orthorhombic As3SSc4 (#65) (+1% (001) biaxial strain) was studied in r²SCAN, where its longest distance from Sc to its first shell of neighbours equals 2.736 Å and its strain normal to the (001) plane equals -0.575 %.